Calculated properties

Sodium on the aluminum site in wurtzite aluminium nitride [P63mc, hexagonal] (charge +1, spin 3/2, about C3v symmetry, nucleus: Na with 4 N at 2.19 to 2.22 Å, part of the defect, 2.19 Å from the atom with the most spin) was studied in HSE06 (remark: the isotropic part lacks core polarization), where its isotropic ²³Na hyperfine coupling a equals -20.2 MHz and its axial ²³Na hyperfine coupling b (A∥ = a + 2b) equals -2.58 MHz.

Within DD-PBE0 on HSE06 geometries, N on O's site next to Na on Mg's site in MgO [Fm-3m] (charge -1, spin 1/2, about C4v symmetry, nucleus: Na with 5 O at 2.19 to 2.22 Å and 1 N at 2.21 Å, part of the defect, 2.21 Å from the atom with the most spin) (remark: the isotropic part lacks core polarization) is found to have an isotropic ²³Na hyperfine coupling a of 34.2 MHz and an axial ²³Na hyperfine coupling b (A∥ = a + 2b) of 10.9 MHz.

Within HSE06, sodium on the gallium site in zinc-blende gallium(III) arsenide [F-43m, cubic] (charge -1, spin 1/2, about C3v symmetry, nucleus: Na with 4 As at 2.65 to 2.68 Å, part of the defect, 2.68 Å from the atom with the most spin) (remark: the isotropic part lacks core polarization) is found to have an isotropic ²³Na hyperfine coupling a of 15.9 MHz and an axial ²³Na hyperfine coupling b (A∥ = a + 2b) of 9.04 MHz.